ZnO, copper at the zinc position (Cu_Zn), charge 0, spin 1/2, about Cs symmetry, nucleus: Zn with 4 O at 1.97 Å, 3.23 Å from the atom with the most spin; DD-PBE0 on HSE06 geometries (remark: its structure isn't quite that of the measured centre); ⁶⁷Zn electric quadrupole coupling e²qQ/h 1.18 MHz; Voronoi atomic spin population ρ 0.002 electrons